First-principles data

crystal & space group & system & functional & remark & result \\
\hline
substitutional N on the S site in freestanding GaS monolayer & - & - & hybrid DFT (HSE06) & a lower bound, as the guest's own compounds aren't counted; not checked against measurements & E$_{form}$ of the neutral defect, Ga-rich, N reference: N$_{2}$ gas 1.08 eV; E$_{form}$ of the neutral defect, S-rich, N reference: N$_{2}$ gas 2.63 eV \\
aqueous [Al(HSO3)(OH)(H2O)4]⁺ & - & octahedral, singlet, ligand bound by 1 O, protonated at O; ligand, in any protonation state: sulfite & ωB97M-V/SMD//B3LYP-D4 with no outer waters & - & WBI between Al and the ligand's donor O 0.47; WBI(Al–OH) 0.51; minimum Al–water Wiberg bond order 0.33; maximum Al–OH₂ Wiberg bond index 0.35 \\
Be-doped wurtzite ZnO with Be on 33.3% of cation sites & - & cell relaxed to zero stress, single Zn$_{32}$Be$_{16}$O$_{48}$ SQS, lowest-energy polarization inversion path found with no imposed uniformity, 48 f.u. & DFT (r2SCAN) & not checked against measurements & energy barrier for polarization reversal 52.5 meV per formula unit \\
amorphous SiBCN containing 8 atomic percent hydrogen (modeled as Si$_{28}$B$_{24}$N$_{54}$C$_{8}$H$_{10}$) & - & one triplet O2 molecule & r2SCAN on r2SCAN+rVV10 geometries & not checked against measurements; the glass is a bond-switching model; the search can miss sites where the gas takes an electron or reacts; for the intact gas, which may also react with the glass; may be too low, as a cell with no path isn't counted; in some cells counted from a lower form of the glass, or another electronic state may be lower, or the gas reacts beyond the saddle, or the gas is partly an ion, which semilocal DFT favours, or some of the gas's spin passes to the glass & migration barrier from the lowest-energy site to the highest saddle point on the most favorable path through the glass, median across 4 simulation cells 1.42 eV \\
monolayer NbOI$_{2}$ in the NbOI$_{2}$-type structure & - & biaxially strained by +2%, polar distortion removed, polar-phase cell retained & DFT (r2SCAN) & not checked against measurements & relative energy vs. the polar state 189.75 meV per 8-atom cell \\
HfZrO4 & P21 & P on Zr's site, an ordered alloy, with the pure elements as reservoirs & hybrid DFT (HSE06) & a hybrid suits this metal reservoir poorly; not checked against measurements & formation energy for E$_{F}$ in the middle of the band gap 6.53 eV; ground-state defect charge for E$_{F}$ − E$_{V}$ = E$_{g}$/2 1 e; formation energy (charge +1, Fermi level at VBM) 3.66 eV; formation energy (charge -1, Fermi level at VBM) 10.32 eV \\
Cu(111) (clean surface) & - & surface Cu atom (bonded to 9 Cu, and to 2 C of the adsorbate; 0.1 Å above the adsorbate-free surface's top heavy atom) beside intact adsorbed hexafluoroacetylacetone (enol), adsorption density 1.14 nm⁻² & RPBE ΔSCF on r2SCAN+rVV10 geometries & its lab check passed, but had no case like this & copper 2p3/2 electron binding energy below the Fermi level after calibration against a single experimental peak 932.82 eV; Cu 2p3/2 core-level shift with respect to the substrate line 0.01 eV \\
bare WC(0001), ending in W & - & H2 adsorbed, lateral cell area 0.88 nm², under 10 Pa of gas & transition-state theory on r2SCAN+rVV10 & not checked against measurements & log10 of the fractional coverage of physisorbed or chemisorbed intact molecules in equilibrium with the gas at 250 °C, not counting reactions -5.0 \\
amorphous InGaZnO$_{4}$ generated with a cooling rate of 3 K/ps & - & O atom (bonded to 2 In, 1 Ga and 1 Zn; 3.17 Å from the defect) at an O vacancy holding one H (charge -1; as H on metal; the missing O was bonded to 3 In; nearest metals In at 1.6 Å, In at 2.1 Å, In at 2.2 Å, Ga at 2.9 Å and Ga at 3.5 Å) & DFT (r2SCAN) & not checked against measurements; a learned potential made the glass; metals trap two of the electrons, and in HSE06 such forms are almost never as stable as charge +1; without the cell's charged background, about 0.2 eV higher per unit of positive charge; with the core hole its sign may differ & O 1s binding energy shift in the initial-state approximation, relative to the O mean in the pristine film 0.24 eV; ΔE$_{B}$(O 1s, initial state) with respect to the same site in the defect-free cell 0.02 eV \\
isolated system of one neutral strontium atom and one neutral tantalum atom & - & for the lowest-energy unrestricted determinant found & scalar-relativistic MP2 & unlike r2SCAN's & number of unpaired electrons (n$_{α}$ − n$_{β}$) at r = 1.2 Å 1; number of unpaired electrons (n$_{α}$ − n$_{β}$) at r = 1.8 Å 1; number of unpaired electrons (n$_{α}$ − n$_{β}$) at r = 2 Å 1 \\
c-In$_{2}$O$_{3}$ & - & Al$_{\mathrm{In}}$, In site type: 6 × O at mean 2.19 Å, spin polarization 1 μB at q = +1 and 0 μB at q = 0, metastable minimum used for q = 0 & r2SCAN + one-dimensional multiphonon theory with HSE06 coupling & the host also self-traps holes; from an extrapolated curve; such values missed their lab check badly, and real capture can be far faster & hole capture cross-section σ$_{p}$ at room temperature via direct multiphonon emission, defect charge q = 0 before capture 9.6e-18 cm² \\
Mo$_{3}$Si & Pm$\bar{3}$n, cubic & diffusion of interstitial oxygen & DFT (r2SCAN) & not checked against measurements & activation barrier for 3D migration neglecting zero-point vibrational energy 0.87 eV; migration energy for three-dimensional diffusion including zero-point energy 0.84 eV \\
Si–O bond cleavage by H$_{2}$SO$_{4}$ in the low-k organosilicate cluster model Si(OSiH$_{3}$)$_{2}$(CH$_{3}$)-OSiH$_{3}$ in aqueous solution & - & associative mechanism, 3 additional explicit waters, preformed etchant complex at 1 mol/L & PBE0-D3(BJ)/SMD//B3LYP-D4 & this method missed its lab check & Δ‡G at 25 °C (greatest increase from the reactants or any preceding local minimum) 88.4 kJ/mol; lg(k/s⁻¹) per bond from Eyring theory at 25 °C and c(preassociated etchant) = 1 mol/L -2.7 \\
α-cristobalite SiO$_{2}$(101) surface with a coverage of 4.9 F/nm² & - & etch step (*O)3SiF + HF(g) + NH3(g) → (*O)2SiF2 + *OH + NH3(g) (HF breaking the Si-O back bond, with NH3 as the proton's relay), computational cell spanning 1.63 nm² in the surface plane & r2SCAN+rVV10 & - & shift in the out-of-plane dipole per cell relative to the pre-step surface (positive toward vacuum, after reaction and loss of any volatile product) 0.08 e Å \\
Si$_{2}$N$_{2}$O & Cmc2$_{1}$, orthorhombic & V$_{\mathrm{N}}$–B$_{\mathrm{Si}}$, charge -1, spin 1/2, about C1 symmetry, nucleus: B with 1 O at 1.42 Å and 2 N at 1.50 to 1.54 Å, part of the defect and with the most spin & r2SCAN on HSE06 geometries & this charge is never the stable one; in a test radical the isotropic part was over 25% off the all-electron value & ¹¹B isotropic HFCC 100 MHz; ¹¹B anisotropic hyperfine constant b (A∥ = a + 2b) 17.0 MHz \\
gas-phase DEA channel Ga(SiH$_{3}$) + e⁻ → Ga⁻ + SiH$_{3}$ & - & - & CCSD(T)//ωB97X-D3(BJ) & not checked against measurements; an atom's spin-orbit lowering may be too small & thermodynamic threshold energy at 0 K 1.99 eV \\
3C-GaP & - & Y$_{\mathrm{Ga}}$, N$_{defect}$ = 1E+20 cm-3, zero defect charge & r2SCAN + T-matrix and Boltzmann transport & this method missed its lab check & average rate of phonon scattering by defects at 0.5 THz from bond-stiffness changes alone 0.059 ns⁻¹; average rate of phonon scattering by defects at 1 THz from bond-stiffness changes alone 1.2 ns⁻¹; average rate of phonon scattering by defects at 1.5 THz from bond-stiffness changes alone 13 ns⁻¹; average rate of phonon scattering by defects at 2 THz from bond-stiffness changes alone 210 ns⁻¹; average rate of phonon scattering by defects at 3 THz from bond-stiffness changes alone 78 ns⁻¹ \\
pristine TiN (100) facet & - & Si atom (bonded to H and 3 Cl, and to N of the surface) of intact adsorbed SiHCl3, adsorption density 0.86 nm⁻² & r2SCAN ΔSCF on r2SCAN+rVV10 geometries & not checked against measurements; at best metastable, as a reacted form is lower & ΔBE(Si 2p3/2) vs. Si bonded to H and 3 Cl in SiHCl$_{3}$(g) (adsorbate-free surface work function added) -4.90 eV; initial-state part of the Si 2p3/2 shift (relative to Si bonded to H and 3 Cl in gaseous SiHCl3, after adding the adsorbate-free surface's work function) -1.09 eV; final-state (screening) part of the Si 2p3/2 shift (relative to Si bonded to H and 3 Cl in gaseous SiHCl3, after adding the adsorbate-free surface's work function) -3.81 eV \\
gaseous Co(iPr-dad)2 & - & iPr-dad: 1,4-diisopropyl-1,4-diazabutadiene & ωB97M-V//PBE0-D3(BJ) & spin-contaminated & electronic ground-state spin multiplicity 2 \\
gaseous Ta(NtBu)Cl3 & - & name: (tert-butylimido)trichlorotantalum & binary-encounter-Bethe (BEB) theory on Hartree-Fock orbitals with an ωB97M-V threshold & not checked against measurements; Hartree-Fock's electronic state may differ from DFT's & σ$_{max}$ (total electron-impact ionization) 24.8 Å²; electron energy at which the ionization cross section peaks 74 eV \\
gas-phase reaction SnMe3(NEt2) → SnMe3(NHEt) + C2H4 & - & - & r2SCAN-D4//PBE0-D3(BJ) & not checked against measurements & heat of reaction at 298 K (ΔH, negative if exothermic) 80.1 kJ/mol \\
amorphous multicomponent oxide with In, Ga and Zn cations in a mole ratio of 1:1:2 & - & O atom (bonded to 1 In and 2 Ga at 1.84 to 2.15 Å), non-defective cell, melt-quench realization 6 & DFT (r2SCAN) & such values missed their lab check; a learned potential made the glass & ¹⁷O quadrupole coupling constant (C_Q) -4.07 MHz; asymmetry η$_{Q}$ of the quadrupole coupling tensor 0.51 \\
isolated system of one neutral yttrium atom and one neutral xenon atom & - & lowest electronic state found, classical scattering, repulsive part of the potential, vs. center-of-mass energy & scalar-relativistic PBE0 & not checked against measurements & diffusion cross-section Q⁽¹⁾ at E = 100 eV 6.08 Å²; diffusion cross-section Q⁽¹⁾ at E = 300 eV 3.63 Å²; diffusion cross-section Q⁽¹⁾ at E = 1000 eV 1.92 Å²; diffusion cross-section Q⁽¹⁾ at E = 3000 eV 1.02 Å² \\
unmodified cobalt (0001) & - & ordered monolayer of the carboxylic acid C13H26O2 (R-COOH → RCOO* + ½ H2, R = dodecyl), molecular coverage 4.76 nm⁻², 1 per periodic cell & optB88-vdW on rev-vdW-DF2 geometries & this kind of calculation missed its lab check; such changes were mostly too negative; noisy by about 0.05 eV & WF shift vs. uncoated substrate -1.54 eV \\